zinc impurity diffusion along the Σ7 [-111](321) STGB of FCC rhodium; r²SCAN (remark: this method missed its lab check); migration energy of the Zn–vacancy pair on Rh sites along [-111] 0.95 eV; migration energy of the Zn–vacancy pair on Rh sites along [1-45] 0.95 eV; E_m(Zn_i) along [-111], interstitial or interstitialcy 1.61 eV